crystal	space group	system	theory	electrical resistivity at 300 K [μΩ-cm]
ZnPtTi	Cmcm	on the lattice of HfPtZn	DFT-PBEsol	73
Ag3Cu	I4/mmm	on the lattice of Pd3Cu	DFT-r2SCAN	1
V2GaC	P63/mmc	-	DFT-r2SCAN	22
Co2BaGeP	I4mm	-	DFT-r2SCAN	21
Al3Ru	Cmcm	-	DFT-PBEsol	29
NiMg5	P4/mmm	-	DFT-r2SCAN	6
SnAuBa	Imm2	-	DFT-r2SCAN	59
TiW3Si8	Pmmm	-	DFT-r2SCAN	18
InMg5Si	P4/mmm	-	DFT-PBEsol	11
Sc2NiAg	P4/mmm	-	DFT-PBEsol	20
AlTiSr2O6	Fm-3m	-	DFT-PBEsol	30
YZnCa2	P4mm	-	DFT-r2SCAN	51
NiAs-type titanium monoarsenide	-	+1.5% shear strain between [11-20] and [1-100]	DFT-r2SCAN	34
ordered Sr0.5Ca0.5Si2	I-4m2	-	DFT-PBEsol	27
ZnPtSr2N	P4/mmm	on the lattice of Sr2NiZnN	DFT-PBEsol	21
SrPt4Ag	F-43m	on the lattice of CaPt4Ag	DFT-PBEsol	27